Calculated properties

TiNi3 (Pmmn); PET-OMat-S (machine-learned potential); energy of formation: -0.43 eV/atom; vs experimental value: TiNi3 (hexagonal, P63/mmc): formation enthalpy -33.5 kcal/mol (298 K)
tetragonal AgCuZnSiS4 (I-4); r²SCAN; energy of formation: -0.62 eV/atom
Ti4Fe2IrRh (P4/mmm); N12 (remark: doubtful: it includes the strain energy of another functional's geometry); energy of formation: -0.60 eV/atom
monoclinic HfZrTiTe6 (Cm); mBEEF (remark: doubtful: it includes the strain energy of another functional's geometry); energy of formation: -0.85 eV/atom